DFT results

HSE12s gives Cs2MoOCl5(100) surface in #107 (film thickness 3.6 Å) a magnetic moment per atom of 0.11 μB/atom.
MS1 gives PrAgPb in #186 (remark: not the ground state) a magnetic moment per atom of 0.77 μB/atom.
r2SCAN+rVV10 predicts that Ti4Fe2As3(010) surface in #38 (film thickness 22.1 Å) (remark: doubtful) has a magnetic moment per atom of 0.44 μB/atom.
TM gives AgLiMnAsTe4 in #82 a magnetic moment per atom of 0.50 μB/atom.
DFT (PBEsol) predicts that Sc4NbCo5(101) surface in #123 (film thickness 12.1 Å) has a magnetic moment per atom of 0.22 μB/atom.
rVV10+SOC predicts that a thin film exposing the (111) face of V (thickness ≈ 8 Å, Ti substituted for the outermost V) has a magnetic moment per atom of 0.16 μB/atom.
DFT-LDA predicts that Mn6Co5Ni in #71 has a magnetic moment per atom of 2.11 μB/atom.
HSE12s gives CoPt(001) surface in #129 (film thickness 14.4 Å) (remark: doubtful: the cells may be in different spin or electronic states, so their differences needn't come from the stated change) a magnetic moment per atom of 1.23 μB/atom.